Computed values

## radium strontium uranium oxide (Ra4SrUO8) (#5)
r²SCAN with spin-orbit coupling results
valence-band-edge spin splitting calculated with r²SCAN: 18 meV
CBM spin splitting (r2SCAN): 1 meV
Rashba parameter at the conduction band minimum (r2SCAN): 0.01 eV Å
valley splitting Δv of the valence band edge at the r²SCAN level: 0.000 meV

## WSe2 (tungsten diselenide) (#160)
r²SCAN with spin-orbit coupling results
valence-band-edge spin splitting calculated with r²SCAN: 0.000 meV
αR (VBM, r2SCAN): 0.00 eV Å
CBM spin splitting (r2SCAN): 193 meV
valley splitting Δv of the valence band edge at the r²SCAN level: 0.000 meV